DFT results

Calculations on a surface O atom (bonded to H and Si, and to In of the adsorbate; donating an H bond to O; level with the adsorbate-free surface's top heavy atom) beside intact adsorbed InEt3 on α-cristobalite SiO2(101) surface with 4.9 single silanol groups per nm² (adsorbate coverage of 0.61 per nm²) with r2SCAN on r2SCAN+rVV10 geometries yield a net Bader charge of the oxygen atom in the ground state of -1.49 e and a Bader charge of O with the core hole (hole charge included) of -0.93 e.
Calculations on a pair made of an oxygen interstitial and a titanium-on-hafnium substitution (O_i–Ti_Hf) in monoclinic hafnia (-2 charge state, on the oxygen site with 3 hafnium neighbors between 2.04 and 2.14 Å) with r2SCAN yield a QTAIM charge of a single O atom 3.2 Å away from the defect centre of -1.33 e, a QTAIM charge of a single O atom 3.7 Å away from the defect centre of -1.33 e, an O QTAIM charge (single atom, 3.8 Å from the defect centre, lower-valued of 2 site types there) of -1.35 e, a Bader charge of one O atom 3.8 Å from the defect center (higher value of the 2 types at that distance) of -1.28 e, a QTAIM charge of a single O atom 4.0 Å away from the defect centre of -1.28 e and an O QTAIM charge (single atom, 4.2 Å from the defect centre, lower-valued of 2 site types there) of -1.36 e.